Within HSE06 ΔSCF on r2SCAN+rVV10 geometries, an F atom (bonded to Hf of the surface) of reacted ClF3 (split into ClF2 (on O) and F (on Hf)) on monoclinic HfO2 with a fluorinated (001) face carrying bridging fluorine at an areal density of 7.6 nm⁻² (coverage 0.95 per nm²) (remark: its lab check passed, but had no case like this; one of several forms of this termination; the surface is metastable, as it has a lower form; other products may be lower) is found to have an E_B(F 1s) (adsorbate-free surface E_vac = 0, calibrated to one experimental line) of 689.84 eV.